Simulation summary

Task: estimate the PBEsol result for RhAgGeS<sub>4</sub> (Imma).
Answer: formation enthalpy -0.47 eV atom⁻¹